Simulation summary

the reaction BH3* → BH2* + H* on Mo(110) precovered with 23.2 B per nm², 1.12 nm² cell by optB88-vdW//rev-vdW-DF2 (remark: the same calculation in rev-vdW-DF2 missed its lab check on clean surfaces' barriers; an adsorbed state may be short-lived) => transition-state energy relative to the separately adsorbed products 0.47 eV
dissociation of adsorbed HCl into Cl* and H* on Rh(111) at a Cl precoverage of 4.0 nm⁻², periodic surface cell of 1.01 square nanometres by optB88-vdW//rev-vdW-DF2 (remark: the same calculation in rev-vdW-DF2 missed its lab check on clean surfaces' barriers; the saddle is mainly another motion than the bond's breaking) => transition-state energy relative to the separately adsorbed products 0.97 eV
splitting of adsorbed MoO₂ into adsorbed MoO and one O adatom on the Si-terminated (112) face of tetragonal MoSi₂ precovered with oxygen at an areal density of 12.1 atoms/nm², periodic surface cell of 1.24 square nanometres by optB88-vdW//rev-vdW-DF2 (remark: the same calculation in rev-vdW-DF2 missed its lab check on clean surfaces' barriers; the surface itself rearranges; the layer rearranges into a higher form than its reference, and a lower one may exist; an adsorbed atom has sunk below the surface; the layer has a lower arrangement that the search missed; may include a further rebuilding of the surface; the products may have a lower form, or attract) => transition-state energy relative to the separately adsorbed products 0.75 eV
reaction H2* → 2 H* on Ru(0001) precovered with 1.9 dmpd per nm², 1.59 nm² cell, dmpd: 2,4-dimethylpentadienyl by rev-vdW-DF2 (remark: this method missed its lab check on clean surfaces' barriers) => transition-state energy relative to the separately adsorbed products 0.72 eV, transition-state level on the energy profile, with the gas-phase reactant as zero -0.22 eV
Cl loss from Al(CH₃)₂Cl* to give Al(CH₃)₂* and Cl* on the Al-terminated (001) facet of θ-CuAl₂ already covered by 21.9 Cu adatoms per nm², periodic surface cell of 1.46 square nanometres by optB88-vdW//rev-vdW-DF2 (remark: the same calculation in rev-vdW-DF2 missed its lab check on clean surfaces' barriers; the surface itself rearranges; the layer rearranges into a lower form than its reference; an adsorbed state may be short-lived; the layer has a lower arrangement that the search missed; the barrier may be too high, as the path starts above the reactants' lowest state; counts from the reactant's rearranged layer; the top may be too high, as its layer is in a higher form than the reactant's; the layer is metastable) => transition-state energy relative to the separately adsorbed products 1.06 eV
the reaction O2* → 2 O* on Ir(111) precovered with 3.1 acac per nm², 1.61 nm² cell, acac: acetylacetonate by rev-vdW-DF2 (remark: this method missed its lab check on clean surfaces' barriers; the layer rearranges into a lower form than its reference; the layer has a lower arrangement that the search missed; the barrier may be far too high, as the path may not begin at the reactant's lowest pose; counts from the reactant's rearranged layer; the top may be too high, as its layer is in a higher form than the reactant's; the search may have missed a lower arrangement of the layer) => transition-state energy relative to the separately adsorbed products 2.61 eV
SiH₂* dissociation to SiH* and H* on the Co/Si-terminated CoSi(100) surface with 12.8 preadsorbed Si atoms per nm², periodic surface cell of 1.17 square nanometres by optB88-vdW//rev-vdW-DF2 (remark: the same calculation in rev-vdW-DF2 missed its lab check on clean surfaces' barriers; the surface itself rearranges; the layer rearranges into a higher form than its reference, and a lower one may exist) => transition-state energy relative to the separately adsorbed products 0.50 eV
reaction Ni(acac)* → Ni* + acac* on Al/Ni-terminated NiAl(110) precovered with 12.8 Al per nm², 0.94 nm² cell, acac: acetylacetonate by rev-vdW-DF2 (remark: this method missed its lab check on clean surfaces' barriers; the surface itself rearranges) => transition-state energy relative to the separately adsorbed products 0.98 eV